At the r2SCAN meta-GGA level, ZnPtRh [Pm, no. 6] shows a bandwidth of hyperbolic dispersion of 0.00 eV and a mean imaginary part of the interband dielectric function from 800 to 2500 nm of 52.

At the r2SCAN meta-GGA level, CuZnF6 [R-3] shows a bandwidth of hyperbolic dispersion of 0.00 eV and a mean imaginary part of the interband dielectric function from 800 to 2500 nm of 3.1.

According to r2SCAN meta-GGA, Zr5BaN7 [Cmcm, no. 63] has a bandwidth of hyperbolic dispersion of 0.64 eV and a mean imaginary part of the interband dielectric function from 800 to 2500 nm of 8.0.

At the r2SCAN+rVV10 level, GaSrBa [I4mm, no. 107] shows a bandwidth of hyperbolic dispersion of 0.00 eV and a mean imaginary part of the interband dielectric function from 800 to 2500 nm of 29.